Computed values

Formula	System	Method	Remark	Mean TDE (threshold displacement energy) for any persistent damage, from 6 random directions [eV]	Lowest displacement threshold among 10 trial directions, for any lasting damage [eV]	Mean displacement threshold energy for Frenkel pair creation, pair not necessarily involving the primary knock-on atom, averaged over 6 random recoil directions [eV]	Lowest TDE for a Frenkel defect, not necessarily of the recoiling atom, of 10 directions sampled [eV]
BN (boron nitride)	primary knock-on boron atom, hexagonal BN structure, bonded to 3 N, 192-atom cell at 0 K, at r2SCAN+rVV10's lattice	r2SCAN molecular dynamics	not checked against measurements	38.6	23.7	38.6	23.7